Computed values

GaN, Mn_Ga-Ge_Ga complex, charge +1, spin 2, about C1 symmetry, nucleus: Ga with 4 N at 1.94 to 1.95 Å, 3.16 Å from the atom with the most spin
functional: DD-PBE0 on HSE06 geometries
remark: the isotropic part lacks core polarization
A_iso(⁶⁹Ga): 16.0 MHz
b(⁶⁹Ga) (axial hf term, A∥ = a + 2b): 1.07 MHz